Calculated properties

Compound & Space group & Case & Functional & Remark & Result \\
\hline
a 6-atom Mg cluster on Ir(111) & - & lowest flat-lying form & r2SCAN+rVV10 & - & shortest Mg-Mg distance in the cluster 3.00 angstrom; closest contact with a surface Ir atom 2.53 angstrom; Q_Bader of the cluster 7.09 e; net Hirshfeld spin moment of the cluster 0.0 μB; adhesion energy relative to the free cluster frozen in its supported geometry (positive = bound) 15.05 eV \\
monoclinic hafnia & P2₁/c & W–vacancy complex (W_Hf–v_O), charge 0, spin 1, on the O site with 4 Hf at a mean 2.20 Å, about C1 symmetry, nucleus: Hf with 6 O at 2.01 to 2.27 Å, 3.32 Å from the atom with the most spin & HSE06 hybrid DFT & hardly checked against measurements for such a metal; the isotropic part lacks core polarization & ¹⁷⁷Hf HFC principal value A_ii (lowest in magnitude) -8.92 MHz; ¹⁷⁷Hf HFC principal value A_ii (second largest in magnitude) -9.25 MHz; largest-magnitude principal value of the ¹⁷⁷Hf hyperfine tensor -11.6 MHz \\
rs-SrO (16-f.u. supercell, 4 Sr replaced with Be) & - & single quasirandom supercell with P1 symmetry at zero stress, pseudocubic axes a, b, c from shortest to longest & PBEsol on r2SCAN+rVV10 geometries & not checked against measurements & mean Z*_aa(Be) 1.65 e; avg. Be Born effective charge (BEC, bb component) 1.68 e; average dynamical effective charge of beryllium in the c direction 1.33 e; mean Z*_aa(Sr) 2.39 e; avg. Sr Born effective charge (BEC, bb component) 2.41 e; average dynamical effective charge of strontium in the c direction 2.38 e \\
sapphire (aluminum oxide) & - & Mg–N complex (Mg_Al–N_O), charge 0, spin 1, about C1 symmetry, nucleus: Mg with 5 O at 1.90 to 2.13 Å and 1 N at 2.30 Å, part of the defect, 2.3 Å from the atom with the most spin & DD-PBE0 on HSE06 geometries & - & ²⁵Mg NQCC 8.12 MHz; N↑ − N↓ in the atom's Voronoi cell 0.017 electrons \\
fluorine-passivated Si(100)-2×1 surface with a single F on every dimer atom & - & N atom (in C6H18N3Ti; bonded to 2 C and Ti; one of 3 alike) of reacted Ti(NMe2)4 (split into C6H18FN3Ti (with F from the slab, with no bond to the surface) and C2H6N (on Si)), adsorbed at an areal density of 0.85/nm² & PBEsol ΔSCF on r2SCAN+rVV10 geometries & not checked against measurements; other products may be lower & N 1s core-level shift (CLS) referenced to N bonded to 2 C and Ti in a free Ti(NMe2)4 molecule 0.84 eV \\
diamond-cubic Ge & Fd-3m & Au on Ge's site, at the measured lattice, charge -2, spin 1/2, about Cs symmetry, nucleus: Ge with 3 Ge at 2.41 to 2.46 Å and 1 Au at 2.42 Å, 3.89 Å from the atom with the most spin, mean of 2 alike & DD-PBE0 on HSE06 geometries & sensitive to the k-mesh; the isotropic part lacks core polarization & ⁷³Ge Fermi contact hyperfine interaction -13.8 MHz; ⁷³Ge axial hyperfine parameter b (defined by A∥ = a + 2b) -2.09 MHz \\
tetragonal magnesium fluoride & - & Br substituting for F (Br_F), dopant-favourable growth limit, (Δμ_Br, Δμ_F) = (-2.57, -5.76) eV with respect to the elements & r2SCAN with HSE06 band edges & an unsure finite-size correction; not checked against measurements & formation energy E_f of the defect with charge +4 for a Fermi level at the top of the valence band -2.98 eV; formation energy E_f of the defect with charge +3 for a Fermi level at the top of the valence band -2.44 eV; formation energy E_f of the defect with charge +2 for a Fermi level at the top of the valence band -1.68 eV \\
a-In₂O₃ & - & In atom (with a share of the trapped electrons; neighbours O at 2.09, 2.09, 2.14 and 2.63 Å; nearest metal In at 2.88 Å; 2.19 Å from the defect) at an O vacancy (charge 0; the missing O was bonded to 4 In; nearest metals In at 1.7 Å, In at 2.2 Å, In at 2.3 Å, In at 2.6 Å and In at 3.8 Å) & LAK ΔSCF on r2SCAN geometries & not checked against measurements; a learned potential made the glass; it may ionize in a larger cell; includes a lasting rearrangement of the glass & ΔE_B(In 3d) with respect to the pristine-film In average -0.33 eV \\
h-boron nitride & P6₃/mmc & Al–B complex (Al_B–B_N), at the measured lattice, charge +3, spin 1/2, about Cs symmetry, nucleus: B with 2 N at 1.40 to 1.43 Å, 3.01 Å from the atom with the most spin, mean of 2 alike & HSE06 hybrid DFT & - & e²qQ/h for ¹¹B -3.57 MHz; η_Q 0.58; N↑ − N↓ in the atom's Voronoi cell 0.042 electrons; N_s↑ − N_s↓ in the atom's PAW sphere -0.001 electrons; PAW-sphere p spin population of the atom 0.003 electrons \\
perovskite SrHfO₃ with 1 substitutional W_Hf and 1 V_Sr in 8 formula units & - & lowest-energy configuration found, zero stress, space group P1, pseudocubic axes with a ≤ b ≤ c & DFT (PBEsol) & not checked against measurements & a-axis lattice constant 4.041 angstrom; b 4.049 angstrom; c lattice parameter 4.064 angstrom; V_f.u. 66.49 Å^3; mean octahedron–anion–octahedron bond angle 159.8 deg; max. cell-angle deviation from 90° 0.2 deg \\
HNMe2 adsorbed on TiN(111), with a full layer of F in the places of the next N & - & adsorbed without dissociation, 1.08/nm² & r2SCAN+rVV10 & an idealized termination & adsorbate net charge from Bader analysis 0.05 e; adsorbate-induced work-function shift, Δφ -0.49 eV \\
amorphous oxide with a metal composition of In:Ga:Zn = 4:2:3 & - & nearest metal to an H on metal at interstitial H (charge -1) & LAK on r2SCAN geometries & such values missed their lab check; a learned potential made the glass; some sites include a lasting rearrangement of the glass; most sites probably have a lower form & mean abs(C_Q) of ⁶⁷Zn for 8 sites with Zn as that atom 20.9 MHz; smallest absolute ⁶⁷Zn quadrupole coupling constant C_Q among 8 sites occupied by Zn 9.5 MHz; maximum absolute nuclear quadrupole coupling constant C_Q of zinc-67 among 8 sites where that atom is zinc 34.0 MHz; 1σ width of the distribution of zinc-67 quadrupolar coupling (C_Q) magnitudes over 8 Zn sites 7.2 MHz; mean magnitude of the nuclear quadrupole coupling constant C_Q of ⁶⁷Zn over the 5 sites bonded to 3 O and 1 H 23.3 MHz \\
bare GaN(101̄0) surface & - & ordered monolayer of the thiol C6H6S (R-SH → RS* + H*, R = phenyl, H* on a surface anion), molecules packed at 3.04 per nm², 1 to a cell & rev-vdW-DF2 & this kind of calculation missed its lab check; such tilts were far too large & tilt angle of the tails relative to the surface normal 58 deg \\
amorphous oxide with a metal composition of In:Ga:Zn = 1:4:1 & - & In atom (bonded to 5 O at 2.03 to 2.36 Å), no defects, quench #3 & r2SCAN with semicore states & such values missed their lab check, which had only other elements; a learned potential made the glass & ¹¹⁵In C_Q 95 MHz \\
single interstitial Rh atom in a-Al₂SiO₅ & - & net charge 0, mean of the cells & r2SCAN meta-GGA & a learned potential made the glass & Q_Bader(Rh) at the saddle point of the migration path -0.15 e; transition-state total magnetic moment for migration 1 μB; d_NN(Rh) at the migration transition state 2.12 angstrom; strain energy of the glass at the transition state of migration 1.22 eV \\
C & Fd-3m & Pd on C's site, charge +1, spin 1/2, about C3v symmetry & PBEsol on HSE06 geometries & - & N↑ − N↓ summed over all C atoms 0.80 electrons; N↑ − N↓ summed over all Pd atoms 0.20 electrons \\
O on N's site with added H near the interface of Si3N4 on the polar faces of Al0.25Ga0.75N & - & 4.1 Å into the Al0.25Ga0.75N from interface 1, the metal face, (0001), of Al0.25Ga0.75N against Si3N4 & TASK & one site in one model; the passivant doesn't stay bonded at the defect; its depth differs with its charge; the same calculation in HSE06 missed its lab check & thermodynamic charge transition level ε(+2/0) referenced to the Al₀.₂₅Ga₀.₇₅N valence band maximum 1.78 eV \\
3C-silicon carbide & F4̄3m & Ga substituting for Si (Ga_Si), 3C polytype, charge 0, spin 1/2, about C3v symmetry, nucleus: Si with 4 C at 1.86 to 1.90 Å, 1.86 Å from the atom with the most spin, mean of 3 alike & DD-PBE0 on HSE06 geometries & - & N↑ − N↓ in the atom's Voronoi cell 0.004 electrons \\
gas-phase ligand exchange Hf(N(CH3)2)4 + Al(CH3)2Cl → Hf(N(CH3)2)3Cl + Al(N(CH3)2)(CH3)2 & - & - & ωB97M-V//ωB97X-D3(BJ) & not checked against measurements & ΔH of reaction at 298 K -42.3 kJ/mol; reaction free energy ΔG at 100 °C and 1 bar -36.4 kJ/mol; reaction free energy ΔG at 200 °C and 1 bar -35.5 kJ/mol; reaction free energy ΔG at 300 °C and 1 bar -34.8 kJ/mol; reaction free energy ΔG at 400 °C and 1 bar -34.1 kJ/mol \\
Q³ α-cristobalite SiO₂(101) surface (4.9 SiOH nm⁻²) & - & band of the Si-O stretch of OH bonded to Si (mixed with the motion of the slab's own bonds; one mode per cell) at the reacting site after the step O-HfBr3* + H2S → O-HfBr2(SH)* + HBr (earlier: HfBr4 binds at O-H and loses Br as HBr), A_cell = 1.6 nm² & rev-vdW-DF2 & not checked against measurements; the product may have lower forms & infrared band strength per cell for out-of-plane polarisation 43 km/mol \\
amorphous oxide with a metal composition of In:Ga:Zn = 3:2:1 & - & O atom (bonded to 4 In; 3.15 Å from the defect) at interstitial H (charge -1; as H on metal; nearest metals Ga at 1.5 Å, In at 2.3 Å, Ga at 3.4 Å, Ga at 3.7 Å and Zn at 3.8 Å) & r2SCAN meta-GGA & not checked against measurements; a learned potential made the glass; usually not the lowest form at this charge; includes a lasting rearrangement of the glass; without the cell's charged background, about 0.2 eV higher per unit of positive charge; with the core hole its sign may differ & initial-state O 1s core-level shift (CLS) from the mean O binding energy in the defect-free film 0.24 eV; initial-state O 1s core-level shift (CLS) from the same atom's binding energy in the pristine structure -0.04 eV \\
indium(III) phosphide (InP) & - & N–O complex (N_P–O_P), charge 0, spin 1/2, about Cs symmetry, nucleus: In with 1 N at 2.25 Å and 2 P at 2.63 Å, with the most spin & HSE06 hybrid DFT & - & N↑ − N↓ in the atom's Voronoi cell 0.331 electrons; N_s↑ − N_s↓ in the atom's PAW sphere 0.131 electrons; PAW-sphere p spin population of the atom 0.131 electrons; atomic d spin population ρ_d (PAW sphere) 0.004 electrons \\
Ta2N & P-31m & P trapped at a vacancy of Ta, P next to 5 Ta and 1 N, host N displaced off the lattice sites, including the vacancy's formation, P taken from PH3 with release of H2, removed Ta referred to the pure element & PBEsol on rescaled r2SCAN geometries & not checked against measurements & solution energy without ZPE correction 2.50 eV; solution energy with zero-point vibrational energy (ZPVE) evaluated at the r2SCAN level 2.34 eV \\
VN(001)/w-Al₀.₆₇Sc₀.₃₃N(0001)/VN(001) heterostructure under short-circuit boundary conditions & - & 8-cation-layer film, minority cations ordered in zigzag chains, NaCl-type VN electrodes strained to the film's lattice, monodomain, sharp interfaces & spin-polarized r2SCAN+rVV10 on geometries relaxed without spin & the same calculation in HSE06 missed its lab check; sensitive to spin & Φ_n (P pointing away from the interface) 1.62 eV; electron Schottky barrier height with polarization pointing toward the interface 0.65 eV; φ_Bp at the interface where P points from the electrode into the film 1.39 eV; p-type Schottky barrier with polarisation pointing towards the interface 2.37 eV \\
GaSb (F-43m) at 6.25% Sn occupancy of the Ga site (1.1×10²¹ Sn atoms per cm³) & - & neutral dopants in a periodic supercell, lattice constants fixed at the undoped r2SCAN+rVV10 values, without SOC & TASK on r2SCAN geometries & the same calculation in HSE06 missed its lab check; the sampled k-points may miss some valleys & E_F relative to the VB edge 1.450 eV; absorption-edge blueshift 0.636 eV; electron optical effective mass 0.202 m₀; unscreened free-carrier plasma energy 2.74 eV \\
β-silicon nitride & - & Al–H complex (Al_Si–Hᵢ), M_tot = 0 μ_B at q = 0, M_tot = 1 μ_B at q = -1, metastable state at q = 0 & HISS & a lower electronic state was found; one charge is never the lowest (negative U); one vibration describes it poorly; from an extrapolated curve; such values missed their lab check & dimensionless Huang–Rhys coupling constant S for the defect relaxing in charge state -1 from its charge 0 geometry 41 \\
amorphous indium zinc oxide with an atomic In:Zn ratio of 1:3 & - & O atom (bonded to 4 Zn; 2.75 Å from the defect) at an O vacancy holding one H (charge -1; as H on metal; the missing O was bonded to 1 In and 3 Zn; nearest metals Zn at 1.3 Å, In at 2.0 Å, Zn at 2.1 Å, Zn at 2.3 Å and Zn at 3.1 Å) & r2SCAN meta-GGA & not checked against measurements; a learned potential made the glass; it may ionize in a larger cell; metals trap two of the electrons, and in HSE06 such forms are almost never as stable as charge +1; without the cell's charged background, about 0.2 eV higher per unit of positive charge; with the core hole its sign may differ & initial-state O 1s core-level shift (CLS) from the mean O binding energy in the defect-free film -0.21 eV; initial-state O 1s core-level shift (CLS) from the same atom's binding energy in the pristine structure 0.07 eV \\
complexation equilibrium [Ca(H₂O)₉]²⁺ + SO₄²⁻ ⇌ [Ca(SO₄)(H₂O)₇] + 2 H₂O in water & - & ligand, in any protonation state: sulfate & ωB97M-V/SMD//B3LYP-D4 with no outer waters & this method missed its lab check; the method's mean absolute error on like measurements is 9.3 log units & log K for binding at 25 °C 9.7; Δ_rG⦵(25 °C) -55.2 kJ/mol \\
HZO (HfZrO₄) & Pc & C–Ti complex (C_O–Ti_Hf), polar orthorhombic phase, Hf and Zr in alternate (001) planes, charge -1, spin 1/2, on the O site with 2 Hf and 1 Zr at a mean 2.11 Å, about C1 symmetry, nucleus: Zr with 6 O at 2.03 to 2.32 Å and 1 C at 2.27 Å, 2.27 Å from the atom with the most spin & DD-PBE0 on HSE06 geometries & hardly checked against measurements for such a metal; this charge is never the stable one; the isotropic part lacks core polarization & axial hyperfine parameter b of ⁹¹Zr (defined by A∥ = a + 2b) -1.85 MHz \\
bare Ag(111) substrate & - & ordered monolayer of the alcohol C4H10O (R-OH → RO* + ½ H2, R = butyl), molecules packed at 5.56 per nm², 2 to a cell & r2SCAN+rVV10 on rev-vdW-DF2 geometries & not checked against measurements & energy of reaction per attached molecule starting from the unfunctionalised substrate and the gas (negative if downhill) -0.16 eV; work function of the bare surface 4.53 eV \\
nitrided SiO2 on the polar faces of 4H-SiC & - & O atom (bonded to 2 Si at 1.58 to 1.69 Å with an angle of 145°; 2.2 Å from the defect's centre; 0.9 Å into the amorphous SiO2 from the interface at the C face (000-1) of 4H-SiC) at interstitial H (charge -1; 0.2 Å into the amorphous SiO2 from the interface at the C face (000-1) of 4H-SiC) in a stack & HSE06 hybrid DFT & one small model of the interface; atoms move off their sites & ground-state O partial charge from intrinsic atomic orbitals -0.93 e \\
a-InGaZnO₄ with OH coverage of 6.9 nm⁻² & - & F atom (in a molecule with no bond to the surface; bonded to Cl) of intact adsorbed ClF3, adsorbed at an areal density of 0.86/nm² & r2SCAN ΔSCF on r2SCAN+rVV10 geometries & not checked against measurements; one small patch, and a learned potential made the glass; the surface is metastable, as it has a lower form; at best metastable, as a reacted form is lower & initial-state part of the F 1s shift (relative to F bonded to Cl in gaseous ClF3, 1.71 Å from its heavy neighbour) -0.54 eV \\